Compound & Space group & Method & Remark & Result \\
\hline
MnPtZn & P-62m & r2SCAN & - & (ρλ)_max (worst transport axis) 27.5 ×10⁻¹⁶ Ω m² \\
CaLaPd$_{5}$Si$_{2}$ & P4/mmm & r2SCAN & - & unscreened Drude plasma frequency ħω_p 3.99 eV; lowest unscreened intraband plasma energy over electric-field directions 3.46 eV; lowest plasmon energy 12.48 eV; LSPR quality factor −ε′/ε″ (λ = 633 nm) 0.19; solar absorptance of an opaque sample 42 %; visible light transmittance of a 10 nm film 25 % \\
Ca$_{4}$Mg$_{3}$ & R$\bar{3}$ & r2SCAN & - & stiffness matrix element C$_{15}$ 8.0 GPa \\
NaGa2UI8 & P2/m & r2SCAN+U & - & ΔE$_{f}$ -0.79 eV/atom \\
Cs2Sr(N3)4 & Cmcm & r2SCAN & - & ⟨V$_{Bader}$⟩(Cs) 35.6 Å³; ⟨V$_{Bader}$⟩(Sr) 17.4 Å³; ⟨V$_{Bader}$⟩(N) 15.3 Å³ \\
Au$_{4}$InSn$_{2}$Sb & I4/mmm & r2SCAN & - & closest Au–In contact distance 2.79 Å; closest Au–Sn contact distance 2.84 Å; closest Au–Sb contact distance 2.85 Å \\
La3SnS6 & Cmc21 & r2SCAN+rVV10 & - & average La Bader charge 1.94 e; average Sn Bader charge 1.28 e; average S Bader charge -1.18 e \\
Ru2CrSn & Fm-3m & r2SCAN & - & average Ru Bader charge -0.75 e; average Cr Bader charge 0.93 e; average Sn Bader charge 0.57 e \\
Na$_{2}$HgGaF$_{8}$ & Cmmm & r2SCAN & - & average Na Bader charge 0.91 e; average Hg Bader charge 1.62 e; average Ga Bader charge 2.20 e; average F Bader charge -0.70 e \\
alpha-MgPd$_{3}$ & - & r2SCAN & metallic, and in good metals electrons carry most of the heat & κ$_{e}$ (Wiedemann–Franz, 300 K) 42 W m⁻¹ K⁻¹; Pugh ratio (K/G) 3.34; longitudinal sound velocity 4.63 km/s; v$_{t}$ 2.14 km/s; average sound velocity 2.41 km/s; Debye temperature T$_{D}$ 290 K; lower limit of lattice thermal conductivity 0.81 W m⁻¹ K⁻¹ \\
SbSeBr & Pnma & r2SCAN+rVV10 shifted to the HSE06 gap & - & calculated absorption edge offset above E$_{g}$ 0.37 eV; energy at which direct absorption first reaches 10 per micrometre 2.72 eV; direct absorption coefficient at 589 nm 0.00 per μm; maximum theoretical PV efficiency for a 0.5-micrometer-thick absorber (direct absorption only) 14.6 % \\
BaMgIrGa$_{2}$ & P4/mmm & r2SCAN & - & C$_{abs}$/V of a small sphere in water (400–700 nm) 11 μm²/μm³; C$_{abs}$/V of a small sphere in water (700–1350 nm) 4.1 μm²/μm³ \\